Computed values

Crystal  Symmetry  Case  Functional  E_vac − EF [eV]
ThCd2  P6/mmm  (11-20) surface, 10.0 Å film  BEEF-vdW  4.0